DFT results

F⁻-mediated splitting of Ge(OH)$_3$-OGe(OH)$_3$ (GeO$_2$ model cluster) at its Ge–O bond under aqueous conditions (3 further explicit waters, etchant at 1 mol/L, associative path) was studied in r2SCAN-D4/SMD//B3LYP-D4 (remark: this method missed its lab check; the change with temperature is unreliable), where its log10 of the per-bond transition state theory rate in s⁻¹ at 80 °C in 1 M etchant equals 4.8. the aqueous cleavage of the Al-N bond of [Al(OH)3-NH2]⁻ (a cluster model of AlN in an alkali) by F⁻ (3 further explicit waters, etchant at 1 mol/L, a path on which the metal first binds the new group) was studied in r2SCAN-D4/SMD//B3LYP-D4 (remark: this method missed its lab check; the change with temperature is unreliable; continuum solvation is poor at so high a charge; the metal has fewer neighbors than in many solids, so may react far more easily than its film; the metal may hold too few waters; ωB97M-V's barriers on metals are below measured ones), where its log10 of the per-bond transition state theory rate in s⁻¹ at 80 °C in 1 M etchant equals 7.0. the aqueous oxidation of the Ge-Ge bond of Ge(GeH3)(SiH3)(OH)-GeH3 (a cluster model of SiGe) by peracetic acid (3 further explicit waters, etchant at 1 mol/L, one-step oxidation) was studied in ωB97M-V/C-PCM//B3LYP-D4 (remark: this method missed its lab check; the change with temperature is unreliable; B3LYP-D4 and ωB97M-V disagree, so the saddle may be misplaced; probably too high, as this functional overestimates saddles with a long O-O bond; ωB97M-V's barriers for Ge and SiGe are far above those from measured etch rates), where its log10 of the per-bond transition state theory rate in s⁻¹ at 80 °C in 1 M etchant equals -8.6. the aqueous cleavage of the Si-O bond of Si(OH)2-O in the ring Si(OH)2O(SiH2O) (a cluster model of strained SiO2) by acid hydrolysis with H3O⁺ (3 further explicit waters, etchant at 1 mol/L, associative path) was studied in ωB97M-V/C-PCM//B3LYP-D4 (remark: this method missed its lab check; the change with temperature is unreliable; probably too high, as the hydronium must stay beside the bond), where its log10 of the per-bond transition state theory rate in s⁻¹ at 80 °C in 1 M etchant equals 3.2 and its log10 of the per-bond transition state theory rate in s⁻¹ at 160 °C in 1 M etchant equals 3.0. F⁻-mediated splitting of Ge(OH)$_2$F-SiH$_3$ (SiGe model cluster) at its Ge–Si bond under aqueous conditions (3 further explicit waters, etchant at 1 mol/L, associative path) was studied in ωB97M-V/C-PCM//B3LYP-D4 (remark: this method missed its lab check; the change with temperature is unreliable; B3LYP-D4 and ωB97M-V disagree, so the saddle may be misplaced; ωB97M-V's barriers for Ge and SiGe are far above those from measured etch rates), where its log10 of the per-bond transition state theory rate in s⁻¹ at 80 °C in 1 M etchant equals -9.9. the H$_3$O⁺-assisted aqueous reaction of HF with the low-k SiOCH model cluster Si(OSiH$_3$)(CH$_3$)$_2$-OSiH$_3$ that breaks the Si–O bond (3 further explicit waters, etchant at 1 mol/L, its parts already together, direct path with no adduct) was studied in LC-ωPBE-D3(BJ)/SMD//B3LYP-D4 (remark: this method missed its lab check; the change with temperature is unreliable), where its lg(k/s⁻¹) per bond from Eyring theory at 80 °C and c(preassociated etchant) = 1 mol/L equals -0.9. Within LC-ωPBE-D3(BJ)/SMD//B3LYP-D4, the wet-etch step in which aqueous OH⁻ breaks the Si-H bond of the silicon model cluster SiH(SiH$_3$)$_2$-H (no further explicit waters, etchant at 1 mol/L, associative path) (remark: this method missed its lab check; the change with temperature is unreliable; with so few waters the separated reactants lie too high, so the etchant seems too reactive) is found to have a log10 of the per-bond transition state theory rate in s⁻¹ at 80 °C in 1 M etchant of 7.3. Ga–N bond cleavage in Ga(OH)$_2$(H$_2$O)-NHGa(OH)$_2$(H$_2$O) (a cluster model of GaN) by HF in aqueous solution (3 further explicit waters, etchant at 1 mol/L, a path on which the metal first binds the new group) was studied in ωB97M-V/C-PCM//B3LYP-D4 (remark: this method missed its lab check; the change with temperature is unreliable; the metal has fewer neighbors than in many solids, so may react far more easily than its film; the metal may hold too few waters; ωB97M-V's barriers on metals are below measured ones; forms with a further bridge, which can be much lower, were left out), where its log10 of the per-bond transition state theory rate in s⁻¹ at 80 °C in 1 M etchant equals 7.5. Within PBE0-D3(BJ)/SMD//B3LYP-D4, the aqueous cleavage of the Si-N bond of Si(NHSiH3)(OSiH3)(OH)-NHSiH3 (a cluster model of silicon oxynitride) by HF2⁻ (3 further explicit waters, etchant at 1 mol/L, associative path) (remark: this method missed its lab check; the change with temperature is unreliable; ωB97M-V's Si-N barriers are far below those from measured etch rates) is found to have a log10 of the per-bond transition state theory rate in s⁻¹ at 80 °C in 1 M etchant of 3.8. the Si-N bond-breaking step in wet etching of SiCN (modeled by the Si(OH)$_3$-N(CH$_3$)$_2$ cluster) by liquid water (3 further explicit waters, in pure water, associative path) was studied in ωB97M-V/C-PCM//B3LYP-D4 (remark: this method missed its lab check; the change with temperature is unreliable; ωB97M-V's Si-N barriers are far below those from measured etch rates), where its lg(k/s⁻¹) per bond from Eyring theory in pure H2O at 80 °C equals 4.6 and its lg(k/s⁻¹) per bond from Eyring theory in pure H2O at 160 °C equals 4.3. the aqueous oxidation of the Si-Si bond of SiH-Si across the dimer of a nine-atom cage cut from Si(100) and capped with H (a cluster model of silicon) by peracetic acid (3 further explicit waters, etchant at 1 mol/L, one-step oxidation) was studied in PBE0-D3(BJ)/SMD//B3LYP-D4 (remark: this method missed its lab check; the change with temperature is unreliable), where its log10 of the per-bond transition state theory rate in s⁻¹ at 80 °C in 1 M etchant equals -3.5. Within PBE0-D3(BJ)/SMD//B3LYP-D4, the aqueous cleavage of the Si-Si bond of SiH2(SiH3)-SiH3 (a cluster model of silicon) by water (3 further explicit waters, in pure water, direct path with no adduct) (remark: this method missed its lab check; the change with temperature is unreliable) is found to have a lg(k/s⁻¹) per bond from Eyring theory in pure H2O at 80 °C of -7.4 and a lg(k/s⁻¹) per bond from Eyring theory in pure H2O at 160 °C of -5.0.